At the transition-state theory on optB88-vdW//r2SCAN+rVV10 level, the reaction N-[C4H8O]* + Hf(MeCp)2Me(OMe) → N-Hf(MeCp)2(OMe)* + [C4H8O]Me* (Hf(MeCp)2Me(OMe) = methoxo(methyl)bis(methylcyclopentadienyl)hafnium) at a full inhibitor layer of butanal (bound by butanal → C4H8O*; 0.9 per nm²) on amorphous Si3N4 with 4.3 NH2 and 4.3 NH per nm² (1.16 nm² cell, gas at 10 Pa) (remark: not checked against measurements; a structure isn't fully relaxed; from a constrained structure, not a true saddle; its edge-sharing tetrahedra may be unusually reactive; one patch of a glass that a learned potential made; the slab has a lower form; with estimated vibrations) shows a log10 of the rate constant from the adsorbed state in s⁻¹ at 250 °C of -32.4.

According to transition-state theory on optB88-vdW//r2SCAN+rVV10, the reaction O-[C3H9Si]* + Ru(EtCp)2 → O-Ru(EtCp)* + [C3H9Si]EtCp (Ru(EtCp)2 = bis(ethylcyclopentadienyl)ruthenium) at a full inhibitor layer of (dimethylamino)trimethylsilane (bound by SiMe3(NMe2) + H* → SiC3H9* + C2H7N; 2.5 per nm²), less one molecule per cell, on α-cristobalite SiO2(101) with 4.9 single silanols per nm² (1.63 nm² cell, gas at 10 Pa) (remark: not checked against measurements; a higher saddle may lie on the way; from a constrained structure, not a true saddle; with estimated vibrations) has a log10 of the rate constant from the adsorbed state in s⁻¹ at 250 °C of -22.7.